Q: What does r²SCAN ΔSCF on r²SCAN+rVV10 geometries give for a surface Al atom (bonded to 3 N, and to N of the adsorbate; level with the adsorbate-free surface's top heavy atom; one of 2 alike) beside reacted SiMe2(NMe2)2 (split into C4H12NSi (on Al and N) and C2H6N (on Al)) on bare AlN(10-10) (coverage 1.08 per nm²) (remark: its lab check passed, but had no case like this; other products may be lower)?
A: The XPS chemical shift of Al 2p3/2 from the substrate component is 0.11 eV, the Al 2p3/2 BE shift from the substrate line (initial-state part only) is -0.01 eV and the final-state contribution to the Al 2p3/2 core-level shift relative to the substrate peak is 0.12 eV.

Task: estimate the PBEsol ΔSCF on r²SCAN+rVV10 geometries result for a surface Al atom (bonded to 6 Ni and 2 Al, and to Cl of the adsorbate; 0.2 Å above the adsorbate-free surface's top heavy atom) beside intact adsorbed AlMe2Cl on bare NiAl (110) substrate (coverage 1.08 × 10¹⁴ cm⁻²) (remark: its lab check passed, but had no case like this).
Answer: XPS chemical shift of Al 2p3/2 from the substrate component 0.44 eV

Task: estimate the r²SCAN ΔSCF on r²SCAN+rVV10 geometries result for a surface Al atom (bonded to 5 O; 0.7 Å below the adsorbate-free surface's top heavy atom) beside reacted AlEt3 (split into C2H5Al (on O) and 2 × C2H5 (on Al)) on bare α-Al2O3(0001) (coverage 0.73 per nm²) (remark: its lab check passed, but had no case like this; other products may be lower).
Answer: XPS chemical shift of Al 2p3/2 from the substrate component -0.02 eV, Al 2p3/2 BE shift from the substrate line (initial-state part only) -0.18 eV and final-state contribution to the Al 2p3/2 core-level shift relative to the substrate peak 0.16 eV

Q: What does r²SCAN ΔSCF on r²SCAN+rVV10 geometries give for an Al atom (in AlClH2N; bonded to N and Cl, and to 2 O of the surface) of the adsorbed product of the step O-AlCl2* + NH3 → O-AlCl(NH2)* + HCl (earlier: AlCl3 monomer binds at O-H and loses Cl as HCl) on α-cristobalite SiO2(101) slab with single (Q3) silanols at a coverage of 4.9 nm⁻² (coverage 0.61 × 10¹⁴ cm⁻²) (remark: not checked against measurements; the product may have lower forms)?
A: The Al 2p3/2 BE shift from Al with 3 bonded Cl neighbors in AlCl3 vapor is -2.06 eV, the Al 2p3/2 BE shift, initial-state part (reference: Al bonded to 3 Cl in gas-phase AlCl3) is -1.57 eV and the final-state effect on the Al 2p3/2 core-electron binding energy shift from Al bonded to 3 Cl in gaseous AlCl3 is -0.49 eV.

Q: What does r²SCAN ΔSCF on r²SCAN+rVV10 geometries give for a surface Al atom (bonded to 6 Ru and 4 Al, and to Cl of the adsorbate; level with the adsorbate-free surface's top heavy atom) beside reacted AlMe2Cl (split into C2H6Al (on Ru) and Cl (on Al and Ru)) on bare RuAl (110) substrate (coverage 1.00 × 10¹⁴ cm⁻²) (remark: its lab check passed, but had no case like this; other products may be lower)?
A: The XPS chemical shift of Al 2p3/2 from the substrate component is 0.79 eV, the Al 2p3/2 BE shift from the substrate line (initial-state part only) is 0.85 eV and the final-state contribution to the Al 2p3/2 core-level shift relative to the substrate peak is -0.06 eV.

Task: estimate the HSE06 ΔSCF on r²SCAN+rVV10 geometries result for an Al atom (bonded to 4 C; one of 2 alike) of gaseous trimethylaluminium dimer (Al2Me6) (free molecule) (remark: its lab check passed, but lacked some of these elements).
Answer: Al 2p3/2 BE shift from Al with 3 bonded Cl neighbors in AlCl3 vapor -3.73 eV

Task: estimate the HSE06 ΔSCF on r²SCAN+rVV10 geometries result for an Al atom (bonded to 3 Cl, and to Cl of the surface) of intact adsorbed AlCl3 on 2×1-reconstructed Si(100) slab with both atoms of every dimer singly Cl-terminated (coverage 0.85 × 10¹⁴ cm⁻²) (remark: not checked against measurements).
Answer: Al 2p3/2 BE shift from Al with 3 bonded Cl neighbors in AlCl3 vapor -2.24 eV

Q: What does PBEsol ΔSCF on r²SCAN+rVV10 geometries give for an Al atom (bonded to O and 2 C, and to 2 Mo of the surface) of intact adsorbed AlMe2(OiPr) on bare Mo(110) surface (coverage 0.89 × 10¹⁴ cm⁻²) (remark: not checked against measurements; at best metastable, as a reacted form is lower)?
A: The core-level Al 2p3/2 binding-energy shift (relative to Al bonded to O and 2 C in gaseous AlMe2(OiPr), after adding the adsorbate-free surface's work function) is -1.92 eV.

Task: estimate the r²SCAN ΔSCF on r²SCAN+rVV10 geometries result for an Al atom (bonded to 3 Cl, and to 2 Si and 2 Ti of the surface) of intact adsorbed AlCl3 on pristine (001) facet of C54-type TiSi2 (coverage 0.64 × 10¹⁴ cm⁻²) (remark: not checked against measurements; the thin slab distorts; the surface is metastable, as it has a lower form; at best metastable, as a reacted form is lower; a bond of the surface opens).
Answer: E_B(Al 2p3/2) + Φ(adsorbate-free surface) − E_B(Al 2p3/2 of Al bonded to 3 Cl in gas-phase AlCl3) -4.51 eV, initial-state Al 2p3/2 binding energy shift (vs. Al bound to 3 Cl in gaseous AlCl3, work function of the adsorbate-free surface added) -1.08 eV and final-state (FS) term of the Al 2p3/2 CLS (ref. Al bound to 3 Cl in AlCl3 gas, adsorbate-free surface WF added) -3.43 eV

Q: What does r²SCAN ΔSCF on r²SCAN+rVV10 geometries give for an Al atom (in C4H10AlO; bonded to O and C, and to 2 Rh of the surface) of reacted AlMe2(OiPr) (split into C4H10AlO (on Rh) and CH3 (on Rh)) on bare Rh(111) (coverage 1.01 per nm²) (remark: not checked against measurements; other products may be lower)?
A: The core-level Al 2p3/2 binding-energy shift (relative to Al bonded to O and 2 C in gaseous AlMe2(OiPr), after adding the adsorbate-free surface's work function) is -1.97 eV, the initial-state part of the Al 2p3/2 shift (relative to Al bonded to O and 2 C in gaseous AlMe2(OiPr), after adding the adsorbate-free surface's work function) is 1.12 eV and the final-state (screening) part of the Al 2p3/2 shift (relative to Al bonded to O and 2 C in gaseous AlMe2(OiPr), after adding the adsorbate-free surface's work function) is -3.09 eV.

Q: What does r²SCAN ΔSCF on r²SCAN+rVV10 geometries give for an Al atom (in C2H11AlHfN3; bonded to 2 N and 2 C) of the adsorbed product of the step Hf-N-H* + AlMe3 → Hf-N-AlMe2* + CH4 (earlier: HfCl4 binds at N-H and loses Cl as HCl, then NH3 replaces the grafted group's Cl with NH2, releasing HCl (three times)) on β-Si3N4(0001) with 6.0 NH2 and 6.0 NH per nm² (coverage 0.67 per nm²) (remark: not checked against measurements; the product may have lower forms)?
A: The Al 2p3/2 XPS binding energy relative to that of Al with 3 C neighbours in trimethylaluminium vapour is -3.50 eV, the initial-state part of the Al 2p3/2 shift (relative to Al bonded to 3 C in gaseous AlMe3) is -2.18 eV and the final-state (screening) part of the Al 2p3/2 shift (relative to Al bonded to 3 C in gaseous AlMe3) is -1.32 eV.